DFT results

DyMnSi [Pnma] | r2SCAN meta-GGA | dysprosium 5d density of states at the Fermi energy per eV per dysprosium atom 1.00 | manganese 3d density of states at the Fermi energy per eV per manganese atom 0.77 | silicon 3p density of states at the Fermi energy per eV per silicon atom 0.15